Calculated properties

crystal & space group & case & theory & remark & result \\
\hline
Nb6Co5Cu & Immm & - & PBEsol+DMFT & - & largest lasting moment of a d shell in the paramagnet 0.933 μB; largest instantaneous moment of a d shell 1.766 μB; mass enhancement of the quasiparticles 2.272 \\
Sc3Cu4 & I4/mmm & - & DFT-PBEsol & - & net magnetic moment 0.09 μB per atom \\
CuSO4 & I-4 & on the lattice of AgSO4 & AM05 & doubtful: the cells may be in different spin or electronic states, so their differences needn't come from the stated change & net magnetic moment 0.17 μB per atom \\
Hf$_{5}$Mn$_{4}$Cu & No. 123 & ε_[110] = +2.4%, uniaxial & DFT-r2SCAN & - & net magnetic moment 0.22 μB per atom \\
AgI3 & R-3m & - & DFT-HSE06 & - & calculated band gap 1.12 eV \\
Y$_{3}$Li$_{4}$Ge$_{4}$ & No. 71 & - & MS-PBEl & doubtful: it includes the strain energy of another functional's geometry & formation energy -0.70 eV per atom \\
GaAlSe$_{2}$ & No. 187 & under biaxial strain of -1% in the (0001) plane & rev-vdW-DF2 & - & onset of strong absorption (10 per μm) 2.683 eV; reflectance at 589 nm 28.57 %; refractive index at 589 nm 3.295; extinction coefficient at 589 nm 0.056; refractive index at 193 nm 1.981; extinction coefficient at 193 nm 2.442 \\
NaGaS$_{2}$ & No. 122 & - & TASK & - & calculated smallest direct gap 4.620 eV \\